r2SCAN run on SrPd9Ge2 [I41/amd] finished: calculated band gap = 0.00 eV
r2SCAN run on Pd6FeSb [#123] finished: calculated band gap = 0.00 eV
HSE06 run on NbCuCs2Se4 [#70] finished: calculated band gap = 2.54 eV
HSE06 run on La4O8PCl [#31] finished: calculated band gap = 6.05 eV